Calculated properties

Compound	Symmetry	lab value	Method	Remark	Calculated band gap [eV]
GeSi2N4	R-3	-	HSE	-	5.3
LaAu3O6	P21/m	-	HSE	-	3.1
SrLaMnAlO6	P4/nmm	-	r2SCAN+rVV10	-	2.2
ZnSnSiO5	P21/m	-	HSE	-	4.2
Ba2In2Se5	C2/c	-	r2SCAN+rVV10	-	1.7
Sr4HfTi2O10	P21	-	HSE	-	4.0
NaTaWSi4As2P6	Pmma	-	HSE	-	0.5
ZrSiSe (zirconium silicon selenide)	P4/nmm	-	r2SCAN+rVV10	-	0.0
Li2HfGe2	I4/mmm	-	GGA-PBEsol	-	0.0
GeSi2C3	Cmc21	-	HSE	-	3.2
Na4PbMgIn2Se2S6	P2/m	-	r²SCAN	-	0.0
PbMg38O39	I4/m	-	HSE	-	4.2
La2SiO4Te	Pbcm	-	HSE	-	3.1
Cs2HgSiTe4	P-1	-	HSE	-	2.0
Aurivillius-phase calcium bismuth tantalate	Cmc21	-	HSE	-	4.3
Mn2O3 (manganese(III) oxide)	Pbca	Mn2O3 (ζ, perovskite, P-1): band gap = 0.45 eV (direct)	r2SCAN+U	-	0.1
Al8V7O24(PO4)	P1	-	HSE	-	1.8
MoGa6Al7Sb6As7S	R3	-	HSE	-	0.3
CuAl3P2Se2	P-4m2	-	DD-r2SCANH with spin-orbit coupling	-	2.0
Zn26SnTe27	Cm	-	HSE	-	2.0
CeTh7O16	Fmmm	-	DD-r2SCANH with spin-orbit coupling	-	4.0
KAgF2	P63/mmc	-	r²SCAN	-	2.1
Ba4Sb3	I-43d	-	r2SCAN+rVV10	-	0.0
PbCu16In8B7Se31Cl	P1	-	r2SCANh	-	1.5
Ca4PbO5	C2/m	-	HSE	-	3.6
CsNdS2	R-3m	-	r2SCAN+rVV10	4f levels left out	2.4
RaO (radium oxide)	F-43m	-	r2SCAN+rVV10	-	1.7
Si4O7Te	P-62c	-	HSE	-	3.8
TbRu2P2	I4/mmm	-	r²SCAN	4f levels left out	0.0
SiC3	I-42d	-	HSE	-	2.3
GdBi18Sb5Se36	Pm	-	HSE	-	1.3
Sr3Ge2O7	I4/mmm	-	r²SCAN	-	2.3